When Li3NdTe3 in R-3 is calculated with derived from HSE06, and from the study of doping limits (r2SCAN+rVV10, against HSE06's band edges), the energy span from the hole-doping limit to the electron-doping limit is 1.15 eV.

When the (001) SnBeCu2Te4 surface in I-42m is calculated with r2SCAN meta-GGA, the surface formation energy is 0.38 J/m^2.